HSE06 predicts that the vacancy–Si complex (VO–SiHf) in o-HfO₂ [No. 29] (charge -3, spin 1/2, on the O site with 3 Hf at a mean 2.10 Å, about C1 symmetry, nucleus: Si with 2 O at 1.76 to 1.79 Å and 2 Hf at 2.59 to 2.83 Å, part of the defect and with the most spin) (remark: the electron may be partly the host's own) has a site spin magnetisation (Voronoi-cell integration) of 0.268 electrons, a s-orbital spin population in the atom's PAW sphere of 0.024 electrons, a PAW-sphere p spin population of the atom of 0.072 electrons and a d-projected spin magnetization within the atom's PAW sphere of 0.011 electrons.